Simulation summary

gaseous Fe(NO)⁺, triplet, cation of: nitrosyliron by r2SCAN-D4//ωB97X-D3(BJ) → relative electronic energy of the quintet state (triplet = 0) 0.75 eV
gaseous MoCl(CO)2⁺, triplet, cation of: dicarbonylchloromolybdenum by r2SCAN-D4//ωB97X-D3(BJ) (remark: a ground state's spin is unsure) → relative electronic energy of the quintet state (triplet = 0) 0.36 eV
gaseous Mo(NtBu)H⁻, triplet, anion of: (tert-butylimido)hydridomolybdenum by PBE0-D3(BJ)//ωB97X-D3(BJ) (remark: a ground state's spin is unsure) → relative electronic energy of the quintet state (triplet = 0) -0.03 eV
gaseous FeCpCl(CO), name: carbonylchloro(cyclopentadienyl)iron by ωB97M-V//ωB97X-D3(BJ) (remark: a ground state's spin is unsure) → relative electronic energy of the quintet state (triplet = 0) 0.06 eV
gaseous WCp(NO), name: (cyclopentadienyl)(nitrosyl)tungsten by r2SCAN-D4//ωB97X-D3(BJ) (remark: a ground state's spin is unsure) → relative electronic energy of the quintet state (triplet = 0) 0.26 eV, electronic energy difference (singlet minus triplet) 0.14 eV
gaseous Ta(NH2), name: amidotantalum by B2GP-PLYP-D3(BJ)//ωB97X-D3(BJ) (remark: spin-contaminated) → relative electronic energy of the quintet state (triplet = 0) 0.45 eV
gaseous CrCl3⁺, triplet, cation of: chromium trichloride by ωB97M-V//ωB97X-D3(BJ) → relative electronic energy of the quintet state (triplet = 0) 0.62 eV
gaseous RhFCl⁺, triplet, cation of: chlorofluororhodium by B2GP-PLYP-D3(BJ)//ωB97X-D3(BJ) (remark: a ground state's spin is unsure) → relative electronic energy of the quintet state (triplet = 0) 0.07 eV
gaseous Mo(MeCp)⁺, triplet, cation of: (methylcyclopentadienyl)molybdenum by r2SCAN-D4//ωB97X-D3(BJ) → relative electronic energy of the quintet state (triplet = 0) 0.21 eV
gaseous WFCl, name: chlorofluorotungsten by ωB97M-V//ωB97X-D3(BJ) (remark: a ground state's spin is unsure) → relative electronic energy of the quintet state (triplet = 0) 0.15 eV
gaseous NbCl2⁻, triplet, anion of: niobium dichloride by PBE0-D3(BJ)//ωB97X-D3(BJ) (remark: a ground state's spin is unsure) → relative electronic energy of the quintet state (triplet = 0) -0.35 eV
gaseous Ta(SH), name: (sulfanyl)tantalum by B2GP-PLYP-D3(BJ)//ωB97X-D3(BJ) (remark: a ground state's spin is unsure; spin-contaminated) → relative electronic energy of the quintet state (triplet = 0) 0.22 eV